Sr₃Ga₂As₄ (strontium gallium arsenide) [C2/c, No. 15] | GGA-PBEsol | largest normal-mode wavenumber at the simulation cell's Brillouin-zone center: 237.6 cm-1
MgS₂ (magnesium sulfide) [Pa-3, No. 205] | r2SCAN+D3(BJ)-ATM | largest normal-mode wavenumber at the simulation cell's Brillouin-zone center: 502.9 cm-1
NbCo₂Ga intermetallic [I4/mmm, No. 139] | MACE-MPA-0 (machine-learned potential) | largest normal-mode wavenumber at the simulation cell's Brillouin-zone center: 242.8 cm-1
Mg₃Al intermetallic [Fmmm, No. 69] | MACE-MPA-0 (machine-learned potential) | largest normal-mode wavenumber at the simulation cell's Brillouin-zone center: 246.8 cm-1
InGa2Al3As4BiSb [Cm] | r²SCAN | largest normal-mode wavenumber at the simulation cell's Brillouin-zone center: 354.1 cm-1 | mixing energy relative to InGa₂Al₃As₄Sb₂ and InGa₂Al₃As₄Bi₂ in the Cm structure: 1.820 meV/atom
Ni3SnN [Pm-3m] | SevenNet-l3i5 (machine-learned potential) | largest normal-mode wavenumber at the simulation cell's Brillouin-zone center: 296.8 cm-1
MnZnCo₂Se₄ (manganese zinc cobalt selenide) [P-42m, No. 111] | r²SCAN (remark: doubtful: the cells may be in different spin or electronic states, so their differences needn't come from the stated change) | largest normal-mode wavenumber at the simulation cell's Brillouin-zone center: 254.7 cm-1 | largest local magnetic moment (spin contribution): 4.308 μ_B | mixing energy relative to MnCo₃Se₄ and MnZn₃Se₄ in the P-43m structure: 89.82 meV/atom
In₂Ga₃Ge (indium gallium germanide) [Pm, No. 6] | MACE-MPA-0 (machine-learned potential) (remark: doubtful) | largest normal-mode wavenumber at the simulation cell's Brillouin-zone center: 126.2 cm-1